First-principles data

hexagonal C(0001) contact to hexagonal LiO(0001) | r²SCAN+rVV10 with HSE06 band edges (remark: this method failed a lab check: a barrier's change between two metals on one substrate) | Schottky barrier to the conduction band 3.28 eV | Schottky barrier to the valence band 1.08 eV
I-42d AgInS2(110) on F-43m GaAs(110) | r²SCAN+rVV10 | interface separation energy 1.37 J m⁻² | minimum distance across the interface d_min 2.31 angstrom | interface dipole barrier 0.296 eV